Calculated properties

Compound  Symmetry  System  Method  Remark  Result
Al₀.₅Fe₀.₅F₃  No. 167  random-alloy phase  r2SCAN+U  -  site-averaged size of the atomic-sphere spin moment on iron 4.08 μB
ordered GeSe₀.₈₇₅S₀.₁₂₅ (001)  No. 2  outermost layer 4 Ge, subsurface Se₃S  r2SCAN+rVV10  -  cleavage energy 31.9 meV Å⁻²; isotropic surface stress f (tensile positive) 0.0 N/m
La₂Ag₂O₂TeSe  No. 99  F on the O site (F_O)  hybrid DFT (HSE06)  -  charge-state transition level (0/+) referenced to the VBM 2.04 eV; charge-state transition level (0/+) under the CBM 0.01 eV
MgGeP2  I-42d  P on Ge's site  r2SCAN with HSE06 band edges  -  full width at half maximum of the emission band at room temperature for hole capture at charge 0 0.35 eV
strontium zirconium oxide Sr₂Zr₇O₁₆  No. 148  Sr vacancy (V_Sr)  r2SCAN with HSE06 band edges  further charges may be stable  N_unpaired (q = +1) 1; N_unpaired (q = -2) 0.00
β-silicon nitride  -  B on the Si site (B_Si), at the defect's most favorable μ limit  r2SCAN with HSE06 band edges  -  E_form at the VBM (q = +1) 3.52 eV; E_form at the VBM (q = 0) 3.10 eV; E_form at the VBM (q = -1) 4.13 eV
magnesium niobium oxide Mg₃Nb₂O₈  No. 64  Nb interstitial (Nbᵢ)  hybrid DFT (HSE06)  -  charge-state transition level (4+/5+) referenced to the VBM 2.32 eV; charge-state transition level (4+/5+) under the CBM 3.79 eV; charge-state transition level (+/2+) referenced to the VBM 3.84 eV; charge-state transition level (+/2+) under the CBM 2.27 eV; charge-state transition level (0/+) referenced to the VBM 4.87 eV; charge-state transition level (0/+) under the CBM 1.25 eV
strontium phosphide Sr₃P₄  No. 43  (130) surface, outermost layer P, subsurface 3 P  r2SCAN+rVV10  -  outward relaxation of surface P atoms relative to the slab center -0.67 Å
lanthanum copper gallium selenide La₂CuGaSe₅  No. 36  Ga-on-La antisite defect (Ga_La), 4a position with (x, y, z) = (0, 0.12, 0)  DD-RSH-CAM  further charges may be stable  charge-state transition level (−/0) referenced to the VBM 1.42 eV; charge-state transition level (−/0) under the CBM 0.19 eV
ZnTe  F-43m  F on Te's site  DD-RSH-CAM  -  charge-state transition level (−/+) referenced to the VBM 1.61 eV; charge-state transition level (−/+) under the CBM 1.19 eV
monoclinic gallium oxide  -  S on the O site paired with a Ga interstitial (S_O–Gaᵢ)  PBE0  S_O–Ga_i(+3) may not be converged  pair binding energy (S_O[0] + Gaᵢ[3+] → (S_O–Gaᵢ)[3+], energy released on pairing) 0.35 eV
ZrNiGa₂ intermetallic  No. 107  (101) surface, outermost layer Ga, subsurface 3 Zr and, on the other side, outermost layer Ni, subsurface 3 Ga  DFT (r2SCAN)  -  average surface energy 1.82 J m-2; half the trace of the mean surface stress tensor (tensile positive) 2.6 N/m
Ca5TeSe4  I4/m  (001) surface, ending in Ca5TeSe4 over Ca5TeSe4, from the bulk band edges  r2SCAN+rVV10  -  CBM depth below vacuum 2.61 eV
YNiGa₄ intermetallic  No. 63  (100) surface, outermost layer YNiGa₄, subsurface YNiGa₄  DFT (r2SCAN)  -  outward relaxation of surface Ni atoms relative to the slab center -0.09 Å; outward relaxation of surface Y atoms relative to the slab center -0.02 Å
C14H8N2O6U  P-1  (101) surface, ending in half a plane of O2H2 over 2 H  r2SCAN+rVV10  -  bulk CBM minus lowest unoccupied surface-state energy 0.15 eV; isotropic surface stress f (tensile positive) 1.2 N/m
luzonite-type In₀.₇₅Ga₀.₂₅As  No. 215  -  r2SCAN+rVV10 with HSE06 band edges  -  p-type pinning level above the valence band edge -0.60 eV; EC − EF at the n-type dopability limit -0.99 eV
alpha-quartz silica  No. 154  Al on the Si site paired with a H interstitial (Al_Si–Hᵢ)  DFT (r2SCAN)  -  charge-state transition level (0/+) referenced to the VBM -0.14 eV
barium orthothiophosphate (101̄0)  No. 164  outermost layer half a plane of Ba, subsurface 2 S, from the bulk band edges  hybrid DFT (HSE06)  -  E_vac − E_VBM 5.59 eV
ordered Sr₀.₅Ca₀.₅P  No. 189  Se on the P site (Se_P), 4h site at (1/3, 2/3, 0.31)  r2SCAN+rVV10 with HSE06 band edges  -  charge-state transition level (0/+) referenced to the VBM 0.10 eV; charge-state transition level (0/+) under the CBM 1.03 eV; charge-state transition level (−/0) referenced to the VBM 0.47 eV; charge-state transition level (−/0) under the CBM 0.67 eV
ordered GaAs₀.₂₅P₀.₇₅ (100)  No. 215  outermost layer half a plane of Ga, subsurface AsP, from the bulk band edges  hybrid DFT (HSE06)  -  CBM depth below vacuum 3.19 eV
silver bismuth fluoride AgBiF₄  No. 123  (100) surface, outermost layer half a plane of BiF₂, subsurface AgF₂, from the bulk band edges  hybrid DFT (HSE06)  -  CBM depth below vacuum 2.62 eV
ZrBe₂ intermetallic  No. 191  isolated La solute atom  DFT (r2SCAN)  it replaces Zr  dissolution energy at saturation 2.01 eV; solute-induced volume change 10.2 Å³ per solute atom
YP5  P21/m  (100) surface, ending in half a plane of Y over 3 P, from the bulk band edges  hybrid DFT (HSE06)  -  CBM depth below vacuum 4.21 eV
magnesium amidoborane monoammoniate (100)  No. 14  outermost layer half a plane of H, subsurface N, from the bulk band edges  r2SCAN+rVV10  -  E_vac − E_VBM 5.34 eV